crystal, space group, system, experimental value, theory, remark, result
YFe₂Ge₂, I4/mmm, -, -, r2SCAN, -, E_f -0.47 eV/atom
NiRhBi, Pnma, -, -, r2SCAN, -, crystallographic density Dx 12.44 g/cm^3; signed distance to the hull of all other phases (positive above) 265 meV/atom; E_coh 3.99 eV/atom; density of states at the Fermi energy 0.88 per eV per atom
LiCuCoF6, Cmmm, -, -, r2SCAN+U, -, largest atom-resolved magnetic moment 3.08 μB; saturation magnetization 0.00 T; FM stabilisation energy against the most favourable competing order -11 meV per magnetic atom
half-Heusler TiPtSn, F-43m, -, -, r2SCAN, -, crystallographic density Dx 10.14 g/cm^3; signed distance to the hull of all other phases (positive above) -263 meV/atom; E_coh 5.48 eV/atom
Li₂ZnO₂, P-4m2, -, -, r2SCAN, -, average volume per atom 9.4 Å³ per atom
Sr₂MnCuP₂F, Pmmn, -, -, r2SCAN, -, average volume per atom 19.6 Å³ per atom
NbSe₂Br₂, C2/m, -, -, r2SCAN, -, calculated bandgap energy 1.22 eV
LiNdS₂, Pm, "gap: HSE06, wavelength: 589, thickness: 500", -, "an independent-particle absorption spectrum (PBE, shifted to HSE06's gap)", 4f levels left out, calculated absorption onset offset E_onset − Eg 1.63 eV; absorption coefficient at 589 nm 0.44 per μm; theoretical maximum solar cell efficiency for a film 500 nm thick 13.6 %; refractive index at 589 nm 2.65; double refraction for 589 nm light 0.133
Ni₄BeSi, P4/mmm, -, -, r2SCAN, -, average volume per atom 9.8 Å³ per atom
Co₁₈In, R-3, -, -, r2SCAN, -, average volume per atom 11.3 Å³ per atom
TeSeO₆, R-3, -, -, r2SCAN, -, magnetic moment per atom 0.00 μB per atom
MnMo2O4, Cmcm, -, -, r2SCAN+U, -, E_f -1.91 eV/atom
CsLiCd₃O₄, Cm, -, -, r2SCAN, -, average volume per atom 16.0 Å³ per atom
CsFe₂As₂, I4/mmm, -, -, LDA, the magnetic order is undecided, magnetic moment per atom 0.25 μB per atom
Na₄Al₃Ge₃O₁₂Br sodalite, -, -, -, "an optimally tuned hybrid (PBE-based, with a spin-orbit correction)", -, "calculated Eg,dir − Eg,fund (OT hybrid functional) 0.00 eV"
Li₂Ni₃Fe₂O₇, Cm, -, -, r2SCAN+U, -, calculated bandgap energy 2.50 eV
NaZnP, P4/nmm, start: HSE06, -, G0W0@HSE06, -, lowest direct QP gap from one-shot GW starting from HSE06 2.19 eV; minimum direct gap minus fundamental gap (G0W0 on HSE06) 0.00 eV
rhombohedral LaNiO₃, -, -, density 7.219 g/cm³ (rhombohedral), r2SCAN+U, -, crystallographic density Dx 7.17 g/cm^3; signed distance to the hull of all other phases (positive above) -41 meV/atom; density of states at the Fermi energy 0.13 per eV per atom
Cs2KAg3Sb2, R-3m, -, -, r2SCAN, -, magnetic moment per atom 0.00 μB per atom
WMnB, Pnma, -, -, r2SCAN, -, signed distance to the hull of all other phases (positive above) 4 meV/atom; density of states at the Fermi energy 0.30 per eV per atom
Cs2RbHfF7, P4/mbm, -, -, r2SCAN, -, average volume per atom 20.9 Å³ per atom
Na₅V₃O₈, P1, -, -, r2SCAN+rVV10, -, E_f -2.32 eV/atom
Li₆Zn₅O₈, P1, -, -, r2SCAN, -, crystallographic density Dx 4.23 g/cm^3; E_coh 3.84 eV/atom
Na₂ZnS₂, Ibam, -, -, PBEsol, -, E_f -0.99 eV/atom
NbSiSb, P4/nmm, -, -, r2SCAN, -, incompressibility 142 GPa
Be₂TiN₂, P6₃/mmc, -, -, PBE, -, average volume per atom 7.6 Å³ per atom
Cs₂HfBi₂, Ibam, -, -, r2SCAN+rVV10, -, crystallographic density Dx 6.00 g/cm^3; signed distance to the hull of all other phases (positive above) -8 meV/atom; E_coh 3.13 eV/atom
potassium tetrafluoropalladate(II), C2/m, -, -, r2SCAN, -, energy required to liberate one F₂ molecule 4.99 eV per molecule; mass loss as F₂ in the first decomposition step 14.6 %
CaMgTe₂, P3m1, -, -, HSE06, -, calculated bandgap energy 2.50 eV
YAu9, C2/m, -, -, r2SCAN, -, magnetic moment per atom 0.00 μB per atom
K3MoF6, Fm-3m, -, -, r2SCAN+U, -, E_f -2.95 eV/atom
FeSc₄Al₃O₁₂, P-6m2, -, -, r2SCAN+U, -, "stabilization energy of the most stable spin configuration found, collinear or not, relative to the trial's own configuration 19.3 meV per magnetic atom; energy gain of noncollinear order at fixed geometry 22.6 meV per magnetic atom; ∠(Si, Sj) for the closest spins that are neither parallel nor antiparallel 120 degrees; noncollinear (NCL) energy gain ΔE vs. the lowest collinear (CL) state 19.3 meV per magnetic atom; energy gain of noncoplanar order over the lowest coplanar or collinear state 0.0 meV per magnetic atom; ΔE = E(FM) − E(lowest order, noncollinear included) 273 meV per magnetic atom"